Q: What does HSE give for the (010) monoclinic Sr$_2$ZnPBi surface (P2$_1$/m) (4.5 Å film)?
A: The calculated E$_{gap}$ is 1.60 eV.

Task: estimate the HSE result for a (0001) film of Ta$_2$Nb$_5$ (about 13 Å thick ({111} on the underlying cubic axes)).
Answer: calculated E$_{gap}$ 0.00 eV

Q: What does vdW-DF-cx give for the (110) orthorhombic Mg$_2$ZnS$_2$Se surface (Cmc2$_1$) (12.0 Å film)?
A: The calculated E$_{gap}$ is 3.10 eV.

Task: estimate the LDA result for a (010) film of ScAlO$_3$ (about 8 Å thick (on the ordered crystal's own axes), with In for the outermost Sc).
Answer: calculated E$_{gap}$ 1.46 eV

Q: What does HSE give for Cd4ZnS5 (Imm2)?
A: The calculated E$_{gap}$ is 2.26 eV.

Q: What does r²SCAN give for the (010) monoclinic In$_2$AlSb$_3$ surface (Cm) (11.5 Å film)?
A: The calculated E$_{gap}$ is 0.00 eV.

Task: estimate the mBJ result for monoclinic TlSO₂F (#11).
Answer: calculated E$_{gap}$ 5.42 eV

Task: estimate the GGA-PBEsol result for the (11-20) trigonal SrGa$_2$Si$_2$ surface (P-3m1) (8.4 Å film).
Answer: calculated E$_{gap}$ 0.00 eV

Q: What does DSH give for hexagonal AuCoO$_2$ (P6$_3$/mmc)?
A: The calculated E$_{gap}$ is 1.91 eV.

Task: estimate the HSE result for the (101) tetragonal VPt$_4$ surface (I4/m) (9.8 Å film).
Answer: calculated E$_{gap}$ 0.00 eV

Q: What does GW (G0W0 from r2SCAN) give for the (110) monoclinic RbTlS surface (C2/m) (8.4 Å film)?
A: The calculated E$_{gap}$ is 3.02 eV.

Q: What does r²SCAN give for hexagonal Y$_3$PtIn$_5$ (P-62m)?
A: The calculated E$_{gap}$ is 0.00 eV.

Task: estimate the r²SCAN result for trigonal ordered Ba$_{0.5}$Sr$_{0.5}$ZnSn (P-3m1).
Answer: calculated E$_{gap}$ 0.00 eV

Task: estimate the HISS+SOC result for the (100) tetragonal Cs$_2$CuAuBr$_6$ surface (I4/mmm) (11.3 Å film).
Answer: calculated E$_{gap}$ 1.95 eV

Q: What does r2SCAN+D3(BJ) give for triclinic ordered H$_2$Al$_{0.5}$In$_{0.5}$Cl$_5$ (P1)?
A: The calculated E$_{gap}$ is 3.98 eV.

Task: estimate the HSE result for the (11-20) surface of Co3AgCu2 (P3m1) (5.1 Å film).
Answer: calculated E$_{gap}$ 0.00 eV

Task: estimate the HSE result for a (001) film of AuCuIn (about 14 Å thick (on the ordered crystal's own axes)).
Answer: calculated E$_{gap}$ 0.00 eV

Q: What does PBEsol+DMFT give for tetragonal Fe$_2$PdB$_2$ (P4/mbm)?
A: The calculated E$_{gap}$ is 0.00 eV.

Task: estimate the HSE result for the (11-20) hexagonal RuO$_3$ surface (P6$_3$22) (9.4 Å film).
Answer: calculated E$_{gap}$ 0.00 eV

Q: What does vdW-DF3-opt1 give for NiCu6Ru2 (Immm)?
A: The calculated E$_{gap}$ is 0.00 eV.

Q: What does HSE12s give for orthorhombic Mg$_4$La$_2$IrRh (Amm2)?
A: The calculated E$_{gap}$ is 0.00 eV.

Q: What does HSE give for the (010) orthorhombic YWB$_4$ surface (Pbam) (5.8 Å film)?
A: The calculated E$_{gap}$ is 0.00 eV.

Task: estimate the LDA result for trigonal KRhSe$_2$ (P-3m1).
Answer: calculated E$_{gap}$ 0.66 eV

Q: What does optPBE-vdW give for the (11-20) trigonal ZrNb$_2$WN$_4$ surface (P3m1) (7.4 Å film)?
A: The calculated E$_{gap}$ is 0.00 eV.